Computed values

hydroxylated (0001) surface of wurtzite ZnO with 5.6 bridging OH groups per nm², surface O atom (bonded to Zn, and to Si of the adsorbate; 0.1 Å above the adsorbate-free surface's top heavy atom) beside the adsorbed product of the step O-H* + SiH2Cl2 → O-SiH2Cl* + HCl, coverage 0.92 per nm²; r2SCAN ΔSCF on r2SCAN+rVV10 geometries (remark: its lab check passed, but had no case like this; the slab has an unscreened polarization field; the product may have lower forms); O 1s final-state shift vs. the substrate line: 0.69 eV